1. Hg₄ZnSe₂Te₃ in R3m, no. 160: PET-MAD-S 1.6 (machine-learned potential) C44 13.08 GPa, Hill-averaged Poisson ratio 0.354, polycrystalline longitudinal sound velocity 2.880 km s⁻¹, polycrystalline transverse sound velocity 1.370 km s⁻¹, Debye temperature from elastic constants 144.9 K
2. Ga4PBi2Sb in P-42m: PBEsol heat of formation -0.04 eV/atom
3. niobium chromium gallium carbide NbCrGaC in P6₃mc, no. 186: r²SCAN C33 288.1 GPa, C44 140.2 GPa, Hill-averaged Poisson ratio 0.264, polycrystalline longitudinal sound velocity 6.631 km s⁻¹, polycrystalline transverse sound velocity 3.754 km s⁻¹, Debye temperature from elastic constants 532.2 K
4. InAl5PAs5 in P1, neutral As vacancy (site 1 of 5), 36-atom cell, from the pure elements: PBEsol defect formation enthalpy ΔHf 3.38 eV
5. Ru₂CoAl₃ intermetallic in P4/mmm, no. 123, (101)-oriented surface, 11.1 Å thick film: HISS (remark: doubtful: it includes the strain energy of another functional's geometry) specific surface energy 2.86 J m-2
6. LaYSeS in R3m, no. 160, indium dopant on an yttrium site, 1/7 substitution: GAM (remark: doubtful: it includes the strain energy of another functional's geometry) ΔE_sub 2.37 eV
7. Pb₃Sn₃SSe₅ in P3m1, no. 156, neutral tin antisite on the selenium site (site 2 of 5), 36-atom cell, chemical potentials of the pure elements: PBEsol defect formation enthalpy ΔHf 2.15 eV
8. chalcostibite copper antimony disulfide, chromium dopant on a copper site, 1/8 substitution: r²SCAN net spin magnetic moment per cell 5 μ_B, max. atomic spin moment ms 3.733 μ_B
9. calcium lanthanum silver silicide CaLaAgSi₃ in Fmmm, no. 69, neutral vacant lanthanum site, 24-atom supercell: r²SCAN mean radial displacement of the defect's first coordination shell (positive outward) -0.012 Å, largest host-atom relaxation distance 0.068 Å
10. manganese hafnium antimonide MnHfSb₂ in P3̄m1, no. 164, (101̄0)-oriented surface, 6.9 Å thick film: r²SCAN E_vac − EF 4.72 eV
11. Pb₂Sn₄S₃Se₃ in P3̄m1, no. 164, (101̄0)-oriented surface, 10.8 Å thick film: HSE12 valence band maximum below the vacuum level 4.94 eV
12. yttrium germanide Y₂Ge₅ in Pmmn, no. 59, (100)-oriented surface, 7.8 Å thick film: r2SCAN+rVV10 (remark: doubtful: it includes the strain energy of another functional's geometry) specific surface energy 1.13 J m-2